We ran DFT (r2SCAN) on K₂C₂O₅ [No. 4] and found that its D_calc is 2.41 g/cm3, its decomposition energy (negative if stable) is -37 meV atom⁻¹ and its crystal binding energy relative to isolated atoms is 5.23 eV atom⁻¹.

When Mn4Rh [Cmmm] is calculated with DFT (r2SCAN), the calculated bandgap is 0.0 eV.

We ran r2SCAN+rVV10 on Sn₂AcBr₇ [No. 9] and found that its D_calc is 5.32 g/cm3, its decomposition energy (negative if stable) is 40 meV atom⁻¹ and its crystal binding energy relative to isolated atoms is 3.53 eV atom⁻¹.

When FeV₂B₄ [No. 71] (spin-restricted) is calculated with DFT (PBE), the D_calc is 5.72 g/cm3, the crystal binding energy relative to isolated atoms is 6.31 eV atom⁻¹ and the electronic DOS g(EF) is 0.60 per eV per atom.